Simulation summary

[the study of a defect in DD-RSH-CAM (on r2SCAN+rVV10's structures)] tetragonal Li2PRbS4 in I-42m, no. 121, hydrogen interstitial (H_i): interstitial hydrogen's donor level below the conduction-band bottom, by DD-RSH-CAM = 1.44 eV, defect's acceptor level by DD-RSH-CAM, above the valence-band top = 3.20 eV, defect's deepest level by DD-RSH-CAM, from the nearer band edge = 1.44 eV